Crystal & Symmetry & Theory & Average distance from Cl to its 7 nearest neighbors [angstrom] & Average distance from Br to its 7 nearest neighbors [angstrom] \\
\hline
Na$_4$H$_2$O$_2$BrCl & Pm & r2SCAN meta-GGA & 2.833 & 2.884 \\